{"compound": "CdNbPt2", "space_group": "P4/mmm", "system": "fixed MgNbPt2 cell", "method": "DFT-LDA", "computed E_gap [eV]": 0.00}